Compound  Case  Functional  Remark  Closest nonbonded contact between adsorbate H and surface Zn [Å]  Largest Δd(Si-N) on adsorption [Å]
trisilylamine adsorbed on hydroxylated wurtzite ZnO(10-10), with 3.0 terminal OH, 3.0 bridging OH and 3.0 H2O per nm²  coverage 0.75 per nm², intact  r2SCAN+rVV10  at best metastable, as a reacted form is lower in r2SCAN+rVV10  2.61  0.010